DFT results

formula, symmetry, case, theory, formation energy per atom [eV atom⁻¹], lab value
Ti5Ta2Si2N10, R-3m, -, r²SCAN, -1.59, -
Ca23InPaW7O48, P1, -, r2SCANh, -3.04, -
Sr2Ca5Zn2As2Se6, P-3m1, -, r2SCAN+rVV10, -1.89, -
Mg4Al6O12Se, I-43m, -, r²SCAN, -3.06, -
TlReTcO8, P-1, -, r2SCAN+rVV10, -1.45, -
ThPd3Be2, P6/mmm, -, r²SCAN, -0.66, -
Mg2Cu3Ge, P4132, -, r²SCAN, -0.19, -
W2NiRhB2, Pmn21, -, r²SCAN, -0.31, -
Ag2AlBSe4, I-4, -, r2SCAN+rVV10, -0.41, -
Y16Hf15Sb16, I-42m, no spin, r²SCAN, -0.84, -
Zn3BeTe4, R3m, -, r2SCAN+rVV10, -0.49, -
Ru3O3F8, C2/c, -, r²SCAN, -1.63, -
ZnAl2As2Te, Pca21, -, r²SCAN, -0.57, -
Cd11Zn12BeO24, R3, -, B3LYP, -1.43, -
Zn5B12N2, R-3m, -, r²SCAN, -0.04, -
rock salt yttrium monotelluride, -, -, r²SCAN, -1.52, -
Li2CaAl4Te8, P-4, -, r²SCAN, -0.84, -
vanadium(III) oxyhydroxide, Pnma, -, r²SCAN, -2.07, -
rhenium(III) iodide, P21/m, -, r2SCAN+rVV10, -0.07, "ReI3 (phase not stated): formation enthalpy -10 kJ/mol, or -0.0259 eV/atom (single crystal, 298 K)"
LiY7SnSi7, Pmmn, -, r²SCAN, -0.81, -
RaHf8C2N8, P2/m, -, r²SCAN, -1.68, -
Fr6ScSb3, P21/m, -, r2SCAN+rVV10, -0.61, -
Na7O2(PO4), Pna21, -, GGA-PBEsol, -1.75, -
Li2Nb7O11, P-3m1, -, r²SCAN, -2.50, -
RuPd, R-3m, -, r²SCAN, 0.06, -
Al16Hf7GeO40, Pmm2, -, r2SCAN0, -3.38, -
IrSn2Si, P21/c, -, r²SCAN, -0.21, -
β-copper gallium oxide, -, no spin, HSE, -1.30, -
CuZn2AlP8, P21/c, -, r2SCAN+rVV10, -0.30, -
Ir2Ga, Pbam, -, r²SCAN, -0.27, -
VSb2, I4/mcm, -, r²SCAN, -0.06, -
CsNaLiSb, R-3m, -, r2SCAN+rVV10, -0.58, -